Computed values

Within RPBE at r2SCAN's lattice, C on O's site next to Zr on Al's site in α-Al2O3 [R-3c] (charge -1, C1 symmetry) is found to have an average distance between the defect C atom and 2 neighboring Al atoms of 1.866 Å.